Calculated properties

- Ga$_2$S$_3$ (Cm): r2SCAN a-axis lattice constant 16.03 Å, unit-cell parameter b 3.676 Å, cell parameter along the c axis 8.977 Å, density 3.253 g cm⁻³, mean nearest-neighbour distance 2.238 Å, conventional unit cell angle β 114.6 deg; vs measured: Ga2S3 (monoclinic, Cc): density 3.7 g/cm³ (298 K)
- InAl5As5Sb (Cm), +0.8% uniaxial strain along [010]: PET-OMat-S (machine-learned potential) energy relative to the unstrained structure 0.449 meV per atom, σ$_{uniaxial}$ (tensile > 0) 0.702 GPa
- Co$_2$FeMnNi$_4$ (Pmm2), ε$_{biax}$ = -4.5% in the (001) plane: LDA near-Fermi-level density of states (DOS, window half-width ≈ 0.2 eV) 1.167 states/eV per atom, degree of spin polarisation around E$_F$ -10.98 %, highest spin magnetic moment among all atomic sites 2.946 μ_B
- RuSc$_6$Te$_2$ (P$\bar{6}$2m): PBEsol volume 21.3 Å3/atom